Simulation summary

Al7P5Sb2 (Cm), Pb substituting for Al (site 1 of 7), 1 in 21 | HSE06 hybrid DFT | calculated occupied-unoccupied gap: 0.000 eV | largest local spin magnetic moment μ$_{spin}$: 0.111 μB
(010)-oriented BaPt$_2$InSn surface (#11), 7.0 Å thick film | SevenNet-0 (machine-learned potential) | γ$_{surf}$: 0.55 J m⁻²
Ta$_5$TiIn$_2$ (#139) | r2SCAN meta-GGA | calculated E$_g$: 0.00 eV
Ba$_3$In$_2$As$_2$P$_2$ (#8) | GGA-PBEsol | calculated E$_g$: 0.00 eV